Q: What does r2SCAN+U give for thortveitite-type Mn₂As₂O₇(010) surface (Mn-terminated, with 2 O beneath, from the bulk band edges)?
A: The EA is 3.81 eV.

Q: What does HSE06 give for a titanium-on-strontium antisite (Ti_Sr) in Sr₆TiO₈ (No. 225) (remark: further charges may be stable)?
A: The transition level ε(2+/1+) measured from the VBM is 3.65 eV, the transition level ε(2+/1+) measured down from the CBM is 1.10 eV, the transition level ε(1+/0) measured from the VBM is 3.85 eV and the transition level ε(1+/0) measured down from the CBM is 0.90 eV.

Task: estimate the r2SCAN result for Hg₂Ge₂AsP₃(100) surface (No. 5) (AsP-terminated, with HgGe beneath).
Answer: E_vac − EF 5.37 eV

Q: What does HSE06 give for the (112) surface of Be2TeSe (P-4m2) (ending in Be2TeSe over Be2TeSe, from the bulk band edges)?
A: The ionization energy is 5.86 eV.

Q: What does r2SCAN with HSE06 band edges give for a sulfur atom occupying an oxygen lattice site (S_O) in P₂Te₂O₉ (No. 9) (4a site at (0.48, 0.11, 0.39)) (remark: further charges may be stable)?
A: The ZPL (e⁻ capture at q = +2) is 3.02 eV, the structural relaxation energy after a defect of charge +2 captures an electron is 2.25 eV, the average phonon energy for electron capture in charge state +2 is 32 meV, the S (Huang–Rhys, lower bound) for e⁻ capture at q = +2 is 70.9 and the classical electron capture barrier for charge state +2 is 0.06 eV.

Task: estimate the HSE06 result for Ba₃SiS₅(100) surface (No. 62) (Ba-terminated, with S and 2 S beneath, from the bulk band edges).
Answer: EA 0.96 eV

Task: estimate the r2SCAN+rVV10 result for the (100) surface of CeTeCl (Pnma) (ending in Te over Cl, from the bulk band edges).
Answer: EA 4.78 eV

Q: What does r2SCAN with HSE06 band edges give for the zinc vacancy (V_Zn) in CdZn₂S₃ (No. 9) (4a site at (0.0, 0.25, 0.5))?
A: The emission FWHM at 300 K for electron capture in charge state -1 is 0.34 eV.

Q: What does r2SCAN+rVV10 give for PtAu₂F₆ (No. 14)?
A: The d_interlayer (bulk) is 3.62 Å and the shortest distance between atoms in adjacent layers is 2.77 Å.

Task: estimate the r2SCAN+rVV10 with HSE06 band edges result for a strontium atom occupying a silver lattice site (Sr_Ag) in CsAgO (No. 139).
Answer: transition level ε(1+/0) measured from the VBM 2.21 eV and transition level ε(1+/0) measured down from the CBM 0.53 eV

Q: What does HSE06 give for the (100) surface of Ba3Al2N4 (Pnna) (ending in 2 Ba over 2 N and 2 N, from the bulk band edges) (remark: The ionisation energy lies outside the usual range, so it may be wrong)?
A: The ionization energy is 1.39 eV.

Q: What does r2SCAN with HSE06 band edges give for Cl on O's site in YBiO4 (P2/c) (site 4g at 0.24 0.06 0.57)?
A: The transition level ε(1+/0) measured down from the CBM is 0.01 eV.

Task: estimate the r2SCAN+rVV10 with HSE06 band edges result for interstitial H in W2MoSe6 (P-6m2).
Answer: zero-phonon line energy E_ZPL for capture of a hole by the defect with charge 0 1.16 eV, Franck–Condon shift for hole capture at charge 0 0.18 eV, mean phonon energy ħω for hole capture at q = 0 28 meV, lower bound on the electron–phonon coupling strength (Huang–Rhys S) for hole capture at defect charge 0 6.2, crossing-point barrier for nonradiative multiphonon hole capture by the center in charge state 0 1.39 eV and PL band maximum ħω_max for radiative capture of a VBM hole in charge state 0 0.99 eV

Q: What does r2SCAN with HSE06 band edges give for interstitial H in half-Heusler ScNiBi (F-43m) (remark: further charges may be stable)?
A: The transition level ε(1+/1−) measured from the VBM is 0.20 eV and the transition level ε(1+/1−) measured down from the CBM is 0.06 eV.

Q: What does r2SCAN give for Ba3Te2O9 (P63/mmc)?
A: The ΔHf is -2.16 eV/atom.

Q: What does r2SCAN give for Zn₂Ge₃O₈(110) surface (No. 212) (terminated by half a plane of Ge₄O₄, with 2 O beneath)?
A: The surface formation energy is 1.25 J/m^2.